Calculated properties

MgTi3Co4 [R-3m] | EAM (force field) | Voigt–Reuss–Hill shear modulus: 25.55 GPa | polycrystalline Young's modulus (Hill): 71.73 GPa | c11: 204.3 GPa | c12: 98.88 GPa | c13: 77.03 GPa | c33: 204.3 GPa
Al₃GaAsSb₃ [P3m1] | PBEsol | ΔEf: -0.1 eV per atom
C₄H₄Cl₂ [P1̄], at 1.5 GPa | G0W0+BSE | n_BSE(589 nm): 1.827
Cu₄P₂O₉ [Pnma] | PBEsol | net magnetization: 0.1 μB/atom